Computed values

1. LuCuTeSe [P3m1, #156]: HSE06 hybrid DFT calculated electronic band gap 1.6 eV
2. MnCo₂ [Fd3̄m, #227]: GGA-PBE calculated electronic band gap 0.0 eV